First-principles data

Calculations on C₂₆H₁₂F₂N₂O₄ in P2₁/c, #14 (at 2 GPa) with r2SCAN+D3(BJ) yield a calculated lowest direct bandgap of 1.536 eV.
With HSE06, we obtain for Nb₂Zr₂Ge₃ in C2/m, #12 a volume per atom of 18.3 Å^3/atom.
Calculations on C₆H₆N₂O₂ in Pna2₁, #33 with rVV10 yield an electron effective mass of 2.88 m₀.
With SevenNet-0+D3(BJ) (machine-learned potential), we obtain for ordered Cd₀.₈Hg₀.₂S₀.₈Te₀.₂ in Cm, #8 a Voigt–Reuss–Hill shear modulus of 11.68 GPa, an E_VRH of 32.67 GPa, a Poisson's ratio (Voigt–Reuss–Hill average) of 0.399, a longitudinal wave speed cL in a polycrystal of 3.527 km/s, an isotropic aggregate VS of 1.446 km/s and a θD from the mean sound velocity of 162.6 K.
With MACE-MPA-0 (machine-learned potential), we obtain for Ru₂ZrSi₃ in I4/mmm, #139 (remark: without LO-TO splitting) a maximum zone-center phonon frequency (no LO-TO splitting) of 449 cm⁻¹.
With HSE06, we obtain for SrAuSi2 in Cmcm (on the lattice of SrPdSi2) a calculated electronic band gap of 0.00 eV.
Calculations on CdCu₄Sc in F4̄3m, #216 with PBEsol yield a Poisson's ratio (Voigt–Reuss–Hill average) of 0.292, a longitudinal wave speed cL in a polycrystal of 5.113 km/s, an isotropic aggregate VS of 2.772 km/s and a θD from the mean sound velocity of 382.2 K.
Calculations on Zn₃Pb₃S₂Se₄ in P3m1, #156 with LDA yield a volume per atom of 26.6 Å^3/atom.